Calculated properties

Q: What does r²SCAN give for a (11-1) slab of Ni5Li2O9 (space group #1) (remark: may be polar)?
A: The surface energy σ is 1.05 J/m².

Q: What does Boltzmann equation in r2SCAN+U give for Fe13O15 (space group #2) (remark: without scattering by spins)?
A: The ratio of maximum to minimum directional lattice thermal conductivity at 300 K from the Boltzmann transport equation with r2SCAN+U is 1.31, the smallest principal value of the lattice thermal conductivity tensor at 300 K from the Boltzmann transport equation with r²SCAN+U is 3.15 W/m·K, the r2SCAN+U BTE lattice thermal conductivity κ_lat at 300 K, averaged over x, y and z is 3.65 W/m·K and the κ_l,avg at T = 300 K and grain size d = 50 nm from r²SCAN+U is 2.6 W/m·K.

Q: What does r2SCAN+rVV10 give for a (100) slab of TlTeS (space group #1)?
A: The surface energy σ is 0.35 J/m².

Task: estimate the r²SCAN result for a (02-21) slab of Pt3S2 (space group #155) (remark: perhaps lowered by a distortion).
Answer: surface energy σ 0.24 J/m²